First-principles data

r2SCAN gives FePtSi2 (space group P21/c) a modulus of elasticity in shear of 108 GPa and a Young's modulus (Y) of 270 GPa. r²SCAN+rVV10 gives PbCa$_4$Te$_5$ (space group No. 87) a modulus of elasticity in shear of 26 GPa and a Young's modulus (Y) of 65 GPa. r2SCAN predicts that GaNa$_3$As$_2$ (space group No. 72) has a modulus of elasticity in shear of 12 GPa and a Young's modulus (Y) of 30 GPa. r2SCAN predicts that Cu$_5$Co$_3$ (space group No. 164) has a modulus of elasticity in shear of 73 GPa and a Young's modulus (Y) of 192 GPa. r2SCAN predicts that Be$_{15}$SiB$_2$C$_6$ (space group No. 59) has a modulus of elasticity in shear of 222 GPa and a Young's modulus (Y) of 482 GPa. r2SCAN predicts that ditantalum nitride (space group No. 162) has a modulus of elasticity in shear of 163 GPa and a Young's modulus (Y) of 415 GPa. When Ta2N (P63/mmc) is measured, the Young's modulus is 350 GPa (as-sputtered, less dense than annealed film, on sapphire, nanoindentation). r²SCAN+rVV10 predicts that Zn$_3$Hg$_4$MgS$_8$ (space group No. 81) has a modulus of elasticity in shear of 21 GPa and a Young's modulus (Y) of 57 GPa. r2SCAN predicts that NiTaP (space group No. 189) has a modulus of elasticity in shear of 94 GPa and a Young's modulus (Y) of 249 GPa. r2SCAN gives Sc$_2$MnS$_4$ (space group No. 74) a modulus of elasticity in shear of 22 GPa and a Young's modulus (Y) of 60 GPa. r²SCAN+rVV10 predicts that LiCdBi (space group F-43m) has a modulus of elasticity in shear of 20 GPa and a Young's modulus (Y) of 52 GPa. r2SCAN predicts that Tl$_2$PtCa (space group No. 63) has a modulus of elasticity in shear of 20 GPa and a Young's modulus (Y) of 53 GPa. r²SCAN+U predicts that RhNiSr$_2$O$_6$ (space group No. 87) has a modulus of elasticity in shear of 52 GPa and a Young's modulus (Y) of 139 GPa.